Simulation summary

Q: What does vdW-DF3-opt1 give for LaY2In3 in P4/mmm?
A: The electronic density of states near the Fermi level (within about 0.2 eV) is 0.550 states/eV per atom, the shear modulus (VRH average) is 24.60 GPa, the E_VRH is 65.07 GPa, the c11 is 71.56 GPa, the c12 is 55.88 GPa and the c13 is 54.28 GPa.